Crystal & Symmetry & Functional & Result \\
\hline
Mg3O(OH)4 & No. 164 & r2SCAN+rVV10 & shortest O–H distance 0.96 angstrom; shortest Mg–O distance 2.06 angstrom \\
CsPb2TiCl8 & No. 2 & r2SCAN+U+rVV10 & shortest Ti–Cl distance 2.42 angstrom; shortest Pb–Cl distance 2.73 angstrom; shortest Cs–Cl distance 3.45 angstrom \\
Sc3NiPt2 & No. 123 & r2SCAN & shortest Sc–Ni distance 2.76 angstrom; shortest Sc–Pt distance 2.83 angstrom \\
V2W5Mo & Pbam & r2SCAN & shortest V–Mo distance 2.70 angstrom; shortest V–W distance 2.70 angstrom; shortest W–Mo distance 2.70 angstrom; d_NN(W–W) 2.70 angstrom \\
Sc2Zr2Ag & No. 139 & r2SCAN & shortest Sc–Ag distance 2.99 angstrom; shortest Sc–Zr distance 3.21 angstrom \\
Li3YI6 & No. 5 & r2SCAN+rVV10 & shortest Li–I distance 2.92 angstrom; shortest Y–I distance 3.02 angstrom \\
LaMo2O6 & P21 & r2SCAN+U & shortest Mo–O distance 1.88 angstrom; shortest La–O distance 2.37 angstrom \\
Rb2KCo2F7 & No. 44 & r2SCAN+U & shortest Co–F distance 2.03 angstrom; shortest Rb–F distance 2.83 angstrom; shortest K–F distance 2.85 angstrom \\